amorphous Al<sub>2</sub>O<sub>3</sub> with 7.2 OH groups/nm², O atom (bonded to C, and to Al of the surface) of intact adsorbed hexafluoroacetylacetone (enol), at a coverage of 0.90/nm² by r2SCAN on r2SCAN+rVV10 geometries (remark: one small patch, and a learned potential made the glass; the surface is metastable, as it has a lower form) => Bader effective charge of oxygen in the ground state -1.28 e, QTAIM charge of O in the presence of the core hole, including the hole's charge -0.77 e, number of electrons gained by the adsorbate on core-hole formation from Bader analysis, which overestimates the charge transfer 0.18
PH<sub>3</sub> adsorbate on a clean amorphous InGaZnO<sub>4</sub> substrate, coverage 0.86 × 10¹⁴ cm⁻², molecular state by HSE06-D3//r2SCAN+rVV10 (remark: not checked against measurements; one small patch, and a learned potential made the glass) => binding energy to the surface (negative if bound) -1.18 eV
gaseous Cu(acac)(C2Me2), C2Me2: 2-butyne, acac: acetylacetonato by PBE0-D3(BJ) => Cu-L bond length (L bound through O) 1.925 angstrom, Cu-L bond length (L bound through C) 1.927 angstrom, IAO atomic charge at the Cu center 0.93 e, QTAIM atomic charge q(Cu) at the central atom 0.76 e
P-for-Ir substitution at the Σ5 (310)[001] symmetric tilt grain boundary in IrAl of CsCl type, replacing Ir at the most compressed boundary site, coverage of one solute atom per 0.85 nm² by r²SCAN (remark: not checked against measurements) => segregation energy relative to a substitutional site in bulk IrAl (negative = favorable segregation) -0.66 eV